When ordered Sn₀.₅Ge₀.₅ (P6₃mc, #186) is calculated with DFT-PBEsol, the formation energy is 0.04 eV per atom.
When ReMnS₄ (P2/m, #10) is calculated with DFT-PBEsol, the formation energy is -0.56 eV per atom.